Calculated properties

| compound | system | theory | remark | O 1s binding energy shift in the initial-state approximation, relative to the O mean in the pristine film [eV] | initial-state O 1s core-level shift (CLS) from the same atom's binding energy in the pristine structure [eV] |
|---|---|---|---|---|---|
| low-density a-InGaZnO4 (ρ = 4.75 g/cm³) | O atom (bonded to 2 In, 1 Ga and 1 Zn; 2.91 Å from the defect) at an O vacancy (charge +2; the missing O was bonded to 3 In and 1 Ga; nearest metals In at 2.4 Å, In at 2.6 Å, Ga at 2.7 Å, In at 3.0 Å and Zn at 3.6 Å) | r2SCAN | not checked against measurements; a learned potential made the glass; the structure isn't a minimum in HSE06; includes a lasting rearrangement of the glass; without the cell's charged background, about 0.2 eV higher per unit of positive charge; with the core hole its sign may differ | 0.37 | 0.40 |